First-principles data

cubic ZnSe(110) on a cubic RuSi(110) substrate; r²SCAN+rVV10 with HSE06 band edges; valence offset (film less substrate): -1.00 eV; conduction offset (film less substrate): 0.644 eV
Pnma GeSe(100) on Fd-3m Si(100), fit 3; r²SCAN+rVV10 with HSE06 band edges; valence offset (film less substrate): -0.163 eV; conduction offset (film less substrate): 0.0534 eV
R-3m RbLuO2(10-14) on F-43m InP(110); r²SCAN+rVV10 with HSE06 band edges; valence offset (film less substrate): -0.626 eV; conduction offset (film less substrate): 3.16 eV
tetragonal InGaSb<sub>2</sub>(100) [zincblende (110)] on a cubic SiGe(110) substrate; r²SCAN+rVV10 with HSE06 band edges; valence offset (film less substrate): 0.0127 eV; conduction offset (film less substrate): -0.883 eV
R-3m KYS2(10-14) on Fddd Ag2SeO4(011); r²SCAN+rVV10 with HSE06 band edges; valence offset (film less substrate): 0.731 eV; conduction offset (film less substrate): 1.95 eV
hexagonal CdSe(11-20) on a cubic antiperovskite K<sub>3</sub>AuO(110) substrate, lattice match 2; r²SCAN+rVV10 with HSE06 band edges; valence offset (film less substrate): -1.09 eV; conduction offset (film less substrate): -1.04 eV
P63/mmc BN(0001) on P312 SrGeTeO6(11-22), fit 2; r²SCAN+rVV10 with HSE06 band edges; valence offset (film less substrate): 1.74 eV; conduction offset (film less substrate): 2.01 eV
trigonal MgI<sub>2</sub>(0001) on a trigonal CaZn<sub>2</sub>P<sub>2</sub>(0001) substrate; r²SCAN+rVV10 with HSE06 band edges; valence offset (film less substrate): -2.66 eV; conduction offset (film less substrate): -0.0154 eV
cubic RuSe<sub>2</sub>(100) on a tetragonal GeO<sub>2</sub>(110) substrate; r²SCAN+rVV10 with HSE06 band edges; valence offset (film less substrate): 1.71 eV; conduction offset (film less substrate): -0.810 eV
cubic Li<sub>2</sub>S(110) on a tetragonal CuGaSe<sub>2</sub>(101) substrate, lattice match 2; r²SCAN+rVV10 with HSE06 band edges; valence offset (film less substrate): -1.57 eV; conduction offset (film less substrate): 1.39 eV
P42/ncm AuI(001) on Fm-3m YN(100); r²SCAN+rVV10 with HSE06 band edges; valence offset (film less substrate): -0.581 eV; conduction offset (film less substrate): 0.457 eV
Pnma LaYO3(100) on Pm-3m BaSnO3(110); r²SCAN+rVV10 with HSE06 band edges; valence offset (film less substrate): 0.230 eV; conduction offset (film less substrate): 4.00 eV
cubic ZnS(110) on a tetragonal BaSrTi<sub>2</sub>O<sub>6</sub>(100) [perovskite (110)] substrate; r²SCAN+rVV10 with HSE06 band edges; valence offset (film less substrate): 2.10 eV; conduction offset (film less substrate): 2.20 eV
cubic Si(100) on an α-Li<sub>2</sub>O(111) substrate; r²SCAN+rVV10 with HSE06 band edges; valence offset (film less substrate): 3.41 eV; conduction offset (film less substrate): -2.14 eV
rhombohedral NaBiO<sub>3</sub>(0001) on an orthorhombic AlInN<sub>2</sub>(010) [wurtzite (10-10)] substrate; r²SCAN+rVV10 with HSE06 band edges; valence offset (film less substrate): -2.16 eV; conduction offset (film less substrate): -2.04 eV
F-43m AlAs(110) on P-4m2 InGaAs2(112) [zincblende (110)]; r²SCAN+rVV10 with HSE06 band edges; valence offset (film less substrate): -0.801 eV; conduction offset (film less substrate): 0.619 eV